{"compound": "Ni3Al4", "space_group": "C2/m", "system": "(001) surface, 9.0 Å film", "method": "PBEsol", "DOS within ~0.2 eV of EF [states/eV per atom]": 0.551}
{"compound": "Cu3AgCl4", "space_group": "P-43m", "method": "LDA", "computed band-gap energy [eV]": 0.27}
{"compound": "Ni2GeSi", "space_group": "Pmn21", "system": "(010) surface, 15.7 Å film", "method": "PBEsol", "surface energy γ [J m⁻²]": 1.96}
{"compound": "CuNiCo2", "space_group": "No. 139", "system": "(100) face, film 3.4 angstroms in thickness", "method": "SevenNet-l3i5 (machine-learned potential)", "surface energy γ [J m⁻²]": 1.86}